Simulation summary

4H-SiC [P63mc], Mg on Si's site next to a vacancy of C, 4H polytype, charge 0, on the C site with 4 Si at 1.88 to 1.90 Å and the Si site with 4 C at 1.88 to 1.89 Å, atom: Si with 3 C at 1.85 to 1.86 Å, 2.0 Å from the defect
functional: r2SCAN
remark: the vacancy's electrons may be shared out unevenly
Si Bader charge q (ground state): 2.12 e
Δq_Bader(Si) relative to the pristine bulk: -0.62 e

α-cristobalite SiO2(101) surface with 4.9 single silanol groups per nm², Si atom (in C6H18BiClSbSi2; bonded to 3 C and Sb; one of 2 alike) of the adsorbed product of the step O-BiCl2* + Sb(SiMe3)3 → O-BiCl(Sb(SiMe3)2)* + SiMe3Cl (earlier: BiCl3 binds at O-H and loses Cl as HCl), adsorbed at an areal density of 0.61/nm²
functional: r²SCAN on r²SCAN+rVV10 geometries
remark: the product may have lower forms
ground-state q_Bader(Si): 2.33 e
range of initial-state Si 2p3/2 core-level shifts among like atoms (max − min): 0.24 eV